[r2SCAN+rVV10] LaAuSb (P6_3/mmc), 121Sb Mössbauer spectrum: Sb Mössbauer isomer shift with respect to InSb = 1.17 mm/s, Sb quadrupole coupling constant = 5.42 mm/s, V_zz at the Sb nucleus = -12.4 ×10²¹ V/m², EFG asymmetry (Sb) = 0.00
[r2SCAN+rVV10] ordered Hg0.5Cd0.5S (R3m): incompressibility = 62 GPa
[DFT (r2SCAN)] La2YScS4 (P2/m): S 3p orbital occupancy per atom = 4.6, occupied S 3p band center relative to the Fermi level = -5.03 eV
[DFT (r2SCAN)] TlPdCl3 (Pm-3m): formation energy = -0.90 eV atom⁻¹
[DFT (r2SCAN)] PbZr(BO3)2 (R-3c): nearest-neighbour B–O distance = 1.37 Å, nearest-neighbour Zr–O distance = 2.09 Å, nearest-neighbour Pb–O distance = 2.61 Å
[DFT (r2SCAN)] Na2Pt3Ga (R-3m): average volume per atom = 17.4 Å3/atom
[DFT (r2SCAN)] HgZn2PuO6 (P1): Pu-projected spin moment magnitude from a calculation with spin-orbit coupling = 1.68 μB, net spin moment with SOC = 1.88 μB per formula unit
[r2SCAN shifted to the HSE06 gap] Fr3(B12H12)Cl (R-3m): photon energy hν at the 1 per micron onset of direct absorption = 6.09 eV, theoretical onset–gap separation (E_onset − E_gap) = 0.09 eV, photon energy hν at the 10 per micron onset of direct absorption = 7.26 eV, linear absorption coefficient (direct transitions, 589 nm) = 0.00 per μm, ideal solar cell efficiency η (thickness L = 0.5 μm, direct absorption) = 0.0 %
[r2SCAN+rVV10 shifted to the HSE06 gap] SnS (P4/m): n(E ⊥ c) at 589 nm = 3.64, refractive index for 589 nm light polarised parallel to the c-axis = 3.18 [expt.: SnS (orthorhombic): refractive index 3.6 (single crystal, infrared, extrapolated to zero wavelength, excluding lattice and free-carrier parts, infrared reflection)]
[DFT (r2SCAN)] Mo5N6 (P6_3/mcm): CIE L* = 74, a* coordinate in CIELAB color space = 3, CIELAB b* = 8, CIELAB chroma = 9
[DFT (r2SCAN)] strontium monosilicide (SrSi) (Cmcm): plasma frequency = 2.25 eV, RMS Fermi velocity = 3.62 ×10⁵ m/s, ρ_0λ product = 37.6 ×10⁻¹⁶ Ω m², smallest principal plasma frequency = 1.52 eV, maximum plasma frequency = 2.61 eV, product of resistivity and electron mean free path along the most favourable axis = 30.2 ×10⁻¹⁶ Ω m²
[DFT (r2SCAN)] Ba2RhAg2 (C2/m): plasma frequency = 2.68 eV, RMS Fermi velocity = 4.11 ×10⁵ m/s, ρ_0λ product = 29.9 ×10⁻¹⁶ Ω m², smallest principal plasma frequency = 2.29 eV, maximum plasma frequency = 3.32 eV, product of resistivity and electron mean free path along the most favourable axis = 20.5 ×10⁻¹⁶ Ω m²
[r2SCAN+U] BaCuFeCmO5 (P4mm): valence-band hole effective mass within the ab plane = 1.7 mₑ, hole mass parallel to the c-axis = 24 mₑ
[DFT (r2SCAN)] SrMg2Sn4 (C2/c): N_4d(E_F) of Sr in states/(eV·Sr atom) = 0.32, N_5s(E_F) of Sn in states/(eV·Sn atom) = 0.074, N_5p(E_F) of Sn in states/(eV·Sn atom) = 0.42
[DFT (r2SCAN)] BaNiSi3 (Cmcm): average volume per atom = 18.6 Å3/atom
[r2SCAN+U shifted to the HSE06 gap] LiUO3 (R3c): n(E ⊥ c) at 589 nm = 2.10, refractive index for 589 nm light polarised parallel to the c-axis = 2.13